Computed values

HSE06 (partly with r2SCAN force constants) + T-matrix run on corundum-type Ga2O3, Zr_{Ga} defect, q = +1 (remark: not checked against measurements; the defect's scattering is probably a little low; a charged defect's resonance can depend on the cell's size) finished: lowest resonant phonon-scattering frequency (sharp or broad, from the scattering phase shifts) = 4.1 THz
HSE06 run on ferroelectric TaLiO3, Cl_{i} defect (remark: a lower state may be missing; the guest may have taken a host atom's site; a further charge may be stable; this method missed its lab check) finished: highest stable charge = 5 e
r2SCAN+rVV10 run on free-standing 4-cation-layer (0001) slab of hexagonal P-3m1 La2O3, each face with 3 O swapped for NH per 53 Å² cell, 2 × 2 lateral supercell, indexing cell 3.9 × 3.9 × 6.1 Å (remark: not checked against measurements) finished: spacing between cation layers 1 and 2 (counted from the surface, mean of both faces) = 3.016 Å, spacing between cation layers 2 and 3 (counted from the surface, mean of both faces) = 3.101 Å
LC-ωPBE-D3(BJ)/SMD//B3LYP-D4 run on the aqueous cleavage of the Si-O bond of Si(CH3)(OH)2-OSi(OH)3 (a cluster model of a low-k organosilicate) by OH⁻ with N(CH3)4⁺, 3 further explicit waters, etchant at 1 mol/L, its parts already together, associative path (remark: this method missed its lab check) finished: Gibbs energy of the reactant complex relative to the separated reactants (25 °C) = -30.2 kJ/mol, Gibbs energy of the first transition state relative to the separated reactants (Si-O forms, 25 °C) = 34.1 kJ/mol, Gibbs energy of the intermediate relative to the separated reactants (adduct, 25 °C) = 18.3 kJ/mol, Gibbs energy of the second transition state relative to the separated reactants (Si-O breaks, 25 °C) = 41.1 kJ/mol, Gibbs energy of the product complex relative to the separated reactants (25 °C) = -15.2 kJ/mol
HSE06 run on Si2CN4 [Aea2], B_{Si} defect (remark: the host's gap may be too narrow; not checked against measurements) finished: transition level above valence band (0/-1) = 1.11 eV
r2SCAN+rVV10//rev-vdW-DF2 run on CO-precovered Ru(0001) (3.9 CO per nm²) with adsorbed Ru(CO)4, 1.02 nm² of surface per periodic cell (remark: the same calculation in rev-vdW-DF2 missed its lab check on clean surfaces; a ligand is bound by another atom than usual; an adsorbed state may be short-lived; it may split as it lands) finished: change in adsorption energy from the clean surface (positive if weaker) = 0.12 eV
r2SCAN run on interstitial O near the SiO2/Al0.25Ga0.75N interfaces on both polar faces, 0.3 Å into the amorphous SiO2 from interface 2, the N face, (000-1), of Al0.25Ga0.75N against SiO2, bonded to 1 Ga + 1 O + 1 Si at charge +2, bonded to 1 Ga + 1 Si at charge -2 (remark: one site in one model; shallow levels aren't counted; the defect moves or rebonds away from this site; its depth differs with its charge) finished: stable charge with the Fermi level at the VBM of Al0.25Ga0.75N = 0.00 e, stable charge with the Fermi level at the CBM of Al0.25Ga0.75N = -2 e
r2SCAN+rVV10 run on α-cristobalite SiO2(101) with a single-silanol density of 4.9 nm⁻², band of the bend of OH bonded to Si (mixed with the Si-O stretch of OH bonded to Si; motion of the slab's own bonds; 2 modes per cell) at the reacting site before the step O-H* + SiMe3(NEt2) → O-SiMe2(NEt2)* + CH4, cell covering 1.6 square nanometres finished: share of the named motion in the band = 62 %
r2SCAN on HSE06 geometries run on diamond (C), (B_{C}–O_{C}) defect complex, charge -2, spin 1/2, about C1 symmetry, nucleus: C with 4 C at 1.53 to 1.55 Å, 2.33 Å from the atom with the most spin, the higher in isotropic coupling's size of 2 such finished: net spin on the atom (in its Voronoi cell) = 0.036 electrons
r2SCAN run on fcc Cu Σ5(210)[001] symmetric tilt grain boundary with substitutional Au, coverage of 1 Au per 0.14 nm² of grain boundary, loaded in tension perpendicular to the boundary at 0 K without Poisson contraction, 30-site bicrystal supercell with a smallest lateral dimension of 3.6 Å and boundaries separated by 12 Å, strain referenced to the pristine bicrystal's length (remark: not fully relaxed) finished: radius of the largest void, to the nearest nucleus (at 27% strain) = 2.6 Å, largest lateral slip between neighbouring atoms (at 27% strain) = 1.5 Å
HSE06 on r2SCAN geometries run on gallium zinc oxide (amorphous, 1 Ga per 5 Zn), Zn atom (bonded to 5 O; 3.58 Å from the defect) at an O vacancy (charge 0; the missing O was bonded to 4 Zn; nearest metals Zn at 1.6 Å, Zn at 1.7 Å, Zn at 1.9 Å, Zn at 2.4 Å and Zn at 3.1 Å) (remark: such values missed their lab check; a learned potential made the glass) finished: quadrupole coupling C_Q of ⁶⁷Zn = 14.0 MHz
r2SCAN with semicore states run on amorphous In-Ga-Zn oxide (In:Ga:Zn = 2:1:2), O atom (bonded to 2 In and 1 Ga at 1.85 to 2.16 Å), defect-free, quenched sample 6 (remark: such values missed their lab check; a learned potential made the glass) finished: quadrupole coupling C_Q of ¹⁷O = 4.57 MHz
r2SCAN on r2SCAN+rVV10 geometries run on bare anatase-phase TiO2 (101) substrate, surface Ti atom (bonded to 5 O, and to F of the adsorbate; 0.8 Å below the adsorbate-free surface's top heavy atom) beside intact adsorbed HF, adsorbed at an areal density of 0.86/nm² finished: Bader charge of Ti (ground state) = 2.29 e, Bader charge of Ti (with the core hole, counting its charge) = 2.10 e
RPBE on rescaled r2SCAN geometries run on an extra B atom in amorphous Ti35Si22N43, mean over cells, without zero-point energy (remark: not checked against measurements; an unconverged hop may be higher; for H in metallic glasses such barriers are mostly above the measured ones; a learned potential made the glass) finished: activation energy of permeation (per atom, from α-rhombohedral B) = 1.93 eV
binary-encounter-Bethe (BEB) theory on Hartree-Fock orbitals with an ωB97M-V threshold run on gaseous GeHMe2Cl, name: chlorodimethylgermane (remark: this method missed its lab check) finished: peak total electron-impact ionization cross section = 12.5 Å²
r2SCAN+rVV10 run on amorphous HfO2 bearing 6.7 fluorine atoms per square nanometer, O atom (bonded to H and C, and to Hf of the surface; donating an H bond to F) of intact adsorbed MeOH, adsorbed at an areal density of 0.84/nm² (remark: one small patch, and a learned potential made the glass; the surface is metastable, as it has a lower form; a bond of the surface opens) finished: bond length O-H = 0.98 Å, bond length O-C = 1.44 Å, bond length O-Hf (to the surface) = 2.21 Å, hydrogen-bond length from H to its acceptor (donated to F) = 1.64 Å, height above the adsorbate-free surface's top heavy atom = -0.6 Å
harmonic transition-state theory on rev-vdW-DF2 run on the reaction AlH3(N(CH3)3)* → AlH3* + N(CH3)3* on Al/Ir-terminated IrAl(110) precovered with 3.9 Al per nm², 1.02 nm² cell (remark: this method missed its lab check on clean surfaces' barriers; the surface itself rearranges; the barrier may be far too high, as the path may not begin at the reactant's lowest pose; only an estimate, as no saddle converged; may be too fast, as any rise to the separated fragments isn't counted) finished: log10 of the forward rate constant in s⁻¹ (200 °C) = 5.9, log10 of the forward rate constant in s⁻¹ (300 °C) = 7.4, log10 of the forward rate constant in s⁻¹ (400 °C) = 8.5
HSE06 run on a Si vacancy near the interface of Si3N4 on Si(001), 9.3 Å into the Si from interface 1, at a site bonded to 4 Si (remark: one site in one model; a nearby site is lower; a lower state of another sort isn't counted; the defect moves or rebonds away from this site; the carrier is trapped on other atoms nearby; this method missed its lab check) finished: effective correlation energy U (charge -1) = 0.42 eV
optB88-vdW//rev-vdW-DF2 run on the reaction Ni(PF3)4(g) + 2 SiHCl3(g) + 2 H2(g) → NiSi2(s) + 4 PF3(g) + 6 HCl(g) (remark: this method missed its lab check, putting depositions too far uphill) finished: reaction free energy with each gas at 1 bar (400 °C) = 0.38 eV
DD-RSH-CAM run on h-BN, Br_{N} defect (remark: a charge may not be stable) finished: transition level above valence band (-2/-3) = 6.71 eV, transition level below conduction band (-2/-3) = 0.02 eV
harmonic transition-state theory on optB88-vdW//rev-vdW-DF2 run on reaction Al(N(CH3)2)(acac)* → Al(N(CH3)2)* + acac* on Al/Cu-terminated θ-CuAl2(101), acac: acetylacetonate (remark: the same calculation in rev-vdW-DF2 missed its lab check on barriers; DFT didn't follow the whole path) finished: log10 of the forward rate constant in s⁻¹ (200 °C) = -2.5, log10 of the forward rate constant in s⁻¹ (300 °C) = 0.3, log10 of the forward rate constant in s⁻¹ (400 °C) = 2.3, log10 of the backward rate constant in s⁻¹ (300 °C, per site at unit coverages) = 6.4
r2SCAN with HSE06 band edges run on ordered PbZr0.5Ti0.5O3 [R3m], Mn_{Ti} defect, μi = μi(pure element) for every species (remark: not checked against measurements) finished: formation energy with Fermi level in mid gap = 4.16 eV, most stable charge with Fermi level in mid gap = 0.00 e
rev-vdW-DF2//PBE0-D3(BJ) run on gas-phase reaction CH2CCHNH2 → CH2CCH + NH2 (remark: not checked against measurements) finished: reaction enthalpy at 298 K = 334.4 kJ/mol
HSE06 run on ordered Hf0.5Zr0.5O2 [Cmmm], Ca_{Hf} defect (remark: a further charge may be stable) finished: highest stable charge = 1 e, lowest stable charge = -2 e